{"compound": "Hf5NiSn3", "space_group": "P6_3/mcm, hexagonal", "system": "r2SCAN structure", "method": "HSE", "average carrier speed at the Fermi level [×10⁵ m/s]": 4.02}
{"compound": "reduced-density amorphous InGaZnO4 (ρ = 4.75 g cm⁻³)", "system": "O atom (bonded to 1 In, 1 Ga and 1 Zn; 3.87 Å from the defect) at interstitial H (charge -1; as a hydroxyl; nearest metals In at 2.5 Å, Zn at 2.6 Å, In at 2.8 Å, Zn at 2.8 Å and Zn at 2.8 Å)", "method": "LAK on r2SCAN geometries", "remark": "such values missed their lab check; a learned potential made the glass; metals trap two of the electrons, and in HSE06 such forms are almost never as stable as charge +1; includes a lasting rearrangement of the glass", "C_Q (e²qQ/h) of ¹⁷O [MHz]": 4.21}
{"compound": "SiBrCl2 adsorbed on Si-terminated TaSi2(10-12)", "method": "rev-vdW-DF2", "remark": "this method missed its lab check; some starts fell apart, so it may be short-lived", "reaction energy of formation from gaseous HCl, SiH4, HBr and H2 [eV]": -3.39}
{"compound": "quartz (silica)", "space_group": "P3_221, trigonal", "system": "F_O center, net spin 0 μB at charge +1 and 1 μB at charge 0", "method": "HISS", "remark": "one charge is never the lowest (negative U); one vibration describes it poorly; from an extrapolated curve; such barriers missed their lab check, and real ones can be far lower", "classical electron-capture energy barrier from the crossing of the configuration-coordinate curves, initial charge +1 [eV]": 0.33, "Marcus activation energy for electron capture by the defect in charge state +1 [eV]": 0.08, "non-radiative hole-capture barrier by Marcus theory, starting from charge state 0 [eV]": 0.40}
{"compound": "diamond-cubic germanium", "system": "O_Ge center, neutral, O relaxed off the site", "method": "r2SCAN + T-matrix and Boltzmann transport", "remark": "this method missed its lab check; rough, as an atom is too loosely held to be harmonic; sensitive to a small gap between the defect's levels", "lattice thermal conductivity κL (300 K, 1e17 defects/cm³) [W/(m K)]": 60.1, "phononic thermal conductivity at 300 K with 1 × 10¹⁸ defects per cubic centimeter [W/(m K)]": 58.1, "lattice thermal conductivity κl (300 K, 1e19 defects/cm³) [W/(m K)]": 46.7, "lattice contribution to the thermal conductivity at 300 K with 1 × 10²⁰ defects per cm³ [W/(m K)]": 22.9}
{"compound": "O interstitial in amorphous In-Ga-Zn-O (In:Ga:Zn = 1:3:6)", "system": "at a site where it rests at charge 0 as a peroxide ion, with O bonded to Ga at 1.95 Å, Zn at 2.00 Å, Zn at 2.23 Å, and O bonded to In at 2.31 Å, In at 2.36 Å, Fermi level at the conduction band minimum, against ½O2", "method": "r²SCAN", "remark": "a learned potential made the glass; not checked against measurements, and a related check on crystals missed; one site in one model", "defect formation energy, q = 0 [eV]": 0.95}
{"compound": "decomposition of surface-bound CHC(C)OH to surface-bound CHC(C)O and hydrogen adatom on Ir(211)", "method": "rev-vdW-DF2", "transition-state O–H bond length for the bond being broken [Å]": 1.41, "magnitude of the imaginary frequency at the transition state in the rigid-slab approximation [cm-1]": 1252, "net atomic Bader charges summed over the adsorbate in the transition state [e]": -0.50, "E_ZPE(TS) − E_ZPE(IS) [eV]": -0.17}
{"compound": "amorphous In-Zn oxide (In:Zn = 1:3)", "system": "O atom (bonded to 1 In and 3 Zn; 3.45 Å from the defect) at interstitial H (charge -1; as H on metal; nearest metals Zn at 1.7 Å, Zn at 1.7 Å, Zn at 2.6 Å, In at 3.0 Å and Zn at 3.1 Å)", "method": "r²SCAN", "remark": "such values missed their lab check; a learned potential made the glass; usually not the lowest form at this charge; includes a lasting rearrangement of the glass", "C_Q (e²qQ/h) of ¹⁷O [MHz]": -2.23, "quadrupole asymmetry parameter η": 0.78}
{"compound": "the reaction CH3O* → CH3* + O* on Si-terminated tetragonal WSi2(112)", "method": "r2SCAN+rVV10//rev-vdW-DF2", "remark": "the same calculation in rev-vdW-DF2 missed its lab check; the surface itself rearranges", "reaction barrier measured from the adsorbed reactant [eV]": 1.97}
{"compound": "CaPb", "space_group": "P4/mmm, tetragonal", "system": "r2SCAN structure", "method": "r2SCAN with spin–orbit coupling + Boltzmann transport with a constant mean free path", "remark": "the same calculation in r2SCAN missed its lab check; the lattice has imaginary phonons at 295 K in one or more functionals; the mean Hall coefficient's sign depends on the scattering that is assumed; so anisotropic that a polycrystal's value can lie far from the mean", "weak-field ordinary Hall coefficient at 295 K with the magnetic field along the a axis [×10⁻¹⁰ m³/C]": -4.20, "ordinary weak-field Hall coefficient at 295 K with the field along the c axis (negative for electron-like carriers) [×10⁻¹⁰ m³/C]": -1.39, "directional mean of the ordinary Hall coefficient for ωcτ ≪ 1 at 295 K (RH < 0 for electrons) [×10⁻¹⁰ m³/C]": -3.27}
{"compound": "clean (111) surface of copper", "system": "reaction C3H7Cl2Si* + H2O → C3H8Cl2Si + OH* at a full inhibitor layer of trichloro(propyl)silane (bound by Si(nPr)Cl3 → SiC3H7Cl2* + Cl*; 2.0 per nm²), 1.48 nm² cell", "method": "RPBE//r2SCAN+rVV10", "remark": "r2SCAN+rVV10 missed its lab check on layers' densities and losses; includes a rearrangement of the surface", "Ea from the adsorbed state [eV]": 1.39}
{"compound": "gas-phase electron-impact dissociative ionization TaFCl + e⁻ → F⁺ + TaCl + 2e⁻", "method": "CCSD(T)//ωB97X-D3(BJ)", "remark": "not checked against measurements; includes a large, rough spin-orbit shift; a ground state's spin is unsure", "thermochemical reaction threshold ΔE(0 K) [eV]": 23.89}
{"compound": "Lu2CoGa8", "space_group": "P4/mmm, tetragonal", "system": "r2SCAN structure", "method": "PBEsol + Boltzmann transport with a constant mean free path", "remark": "the same calculation in r2SCAN missed its lab check; so anisotropic that a polycrystal's value can lie far from the mean", "Hall carrier concentration nH at 295 K (from the magnitude of the mean RH) [×10²² cm⁻³]": 2.38, "Hall mobility at 295 K divided by the mean free path in nm [cm²/(V s)]": 1.95}
{"compound": "aqueous cleavage of the Si-O bond of Si(OH)-O at a corner of the prism Si6O9, on the edge between its two triangles, whose other corners bear H (a cluster model of SiO2) by water (helped by H3PO4)", "system": "3 further explicit waters, etchant at 1 mol/L, associative path", "method": "ωB97M-V/SMD//B3LYP-D4", "remark": "this method missed its lab check", "E_elec(RC) rel. to isolated reactants [kJ/mol]": -45.8, "TS1 electronic energy relative to the free reactants (Si-O bond forms) [kJ/mol]": -15.1, "electronic energy of the first intermediate (adduct) relative to the separated reactants [kJ/mol]": -25.1, "ΔE(TS2, 2 H transfers) relative to separated reactants [kJ/mol]": 10.7, "electronic energy ΔE of intermediate 2 (adduct) referenced to the free reactants [kJ/mol]": 7.6, "electronic energy of the third transition state relative to the separated reactants (Si-O breaks and 3 H transfers) [kJ/mol]": 41.0}
{"compound": "aqueous cleavage of the Si-Ge bond of Si(OSiH3)(GeH3)2-GeH3 (a cluster model of SiGe under its native oxide) by water", "system": "3 further explicit waters, in pure water, an alternative to the lowest path found, associative path", "method": "r2SCAN-D4/SMD//B3LYP-D4", "remark": "this method missed its lab check; ωB97M-V's barriers for Ge and SiGe are far above those from measured etch rates", "activation free energy at 25 °C (largest rise from the reactants or any earlier minimum) [kJ/mol]": 86.9}
{"compound": "anatase-type TiO2 doped with 1 Ti-site Sb and 1 O-site N per 8 formula units", "system": "lowest arrangement found, stress-free, space group Cm", "method": "r2SCAN+rVV10", "remark": "not checked against measurements", "length of the shortest cell axis [Å]": 3.790, "length of the intermediate cell axis [Å]": 3.805, "longest cell parameter [Å]": 9.658, "volume per formula unit [Å3]": 34.83, "largest atomic shift from an ideal position [Å]": 0.10}
{"compound": "rhodium aluminide", "space_group": "Pm-3m, cubic", "system": "Al_i center", "method": "r²SCAN", "remark": "not checked against measurements", "effective defect formation energy in the stoichiometric compound at 300 °C [eV]": 7.95}
{"compound": "isolated Cu atom dissolved in a-SiO2 (OH:Si = 1:6)", "system": "Fermi level at mid-gap", "method": "HSE06 on r2SCAN geometries", "remark": "not checked against measurements; the glass is a bond-switching model", "energetically favored charge state [e]": 1}
{"compound": "isolated slab with 6 metal-atom layers built from bulk ferroelectric Pca21 HfO2 in the (010) orientation", "system": "polar axis c, at +3% biaxial strain, bare", "method": "LDA on r2SCAN+rVV10 geometries", "remark": "not checked against measurements; it may have no barrier to the lower form; only metastable", "surface energy (mean of both faces, relative to the equally strained crystal) [J m⁻²]": 1.95, "energy relative to the unstrained bulk monoclinic (P21/c) phase [meV per cation]": 724.9, "abs. face-to-face vacuum-level offset [eV]": 0.00}
{"compound": "H2O adsorbed on a free monolayer of MoS2, with one top S in 16 missing", "system": "coverage 0.72 per nm², intact", "method": "ωB97M-V//r2SCAN+rVV10", "remark": "not checked against measurements", "adsorption energy (negative if bound) [eV]": -0.22}
{"compound": "isolated slab of 6 cation layers cleaved from bulk α-Al2O3 (corundum, R-3c) along the (01-12) plane", "system": "indexed on a 4.8 × 4.8 × 13.0 Å cell, bare", "method": "r2SCAN+rVV10", "remark": "not checked against measurements", "average net cation charge from Bader analysis in cation layer 1 from the surface, mean of both surfaces [e]": 2.50, "average net cation charge from Bader analysis in cation layer 2 from the surface, mean of both surfaces [e]": 2.51, "average net cation charge from Bader analysis in cation layer 3 from the surface, mean of both surfaces [e]": 2.52}
{"compound": "H-passivated Si(100)-2×1 surface made up of H–Si–Si–H dimers", "system": "band of the Si-H stretch of SiH bonded to three Si (one mode per cell) at the reacting site after the step Si-H* + HfBr4 → Si-HfBr3* + HBr, 1.2 nm² cell", "method": "r2SCAN+rVV10", "remark": "the product may have lower forms", "harm. freq. [cm-1]": 2180, "Morse-corrected vibrational frequency [cm-1]": 2101, "harmonic wavenumber with deuterium substituted for hydrogen [cm-1]": 1567}
{"compound": "Cu2O(100) with 5.6 bridging OH per nm² (a model of copper's native oxide), carrying the product of Mo(CO)6 → Mo(CO)5* + CO", "system": "reaction Mo(CO)5* + H2 → Mo(CO)5(H2) (which leaves the surface), 1.43 nm² cell", "method": "r2SCAN+rVV10", "dTS(Mo–H) of the bond formed in the reaction [Å]": 2.70, "Mo–O separation at the saddle point for the bond that breaks [Å]": 3.02, "lower limit on the imaginary-mode wavenumber at the TS [cm-1]": 151, "ZPE correction to the transition-state energy, relative to the separated reactants [eV]": 0.07}
{"compound": "initially bare Al(110), after adsorbing 1.1 O per nm²", "system": "0.90 nm² cell", "method": "r2SCAN+rVV10", "number of broken back bonds per cell": 0.0}